Computed values

formula  symmetry  theory  site-resolved spin magnetic moment of U [μB]  experiment
UO  #225  DFT (LDA)  1.32  -
UN  #225  rev-vdW-DF2  1.05  ordered moment = 0.75 μB (NaCl type, for U, 0 K, neutron diffraction)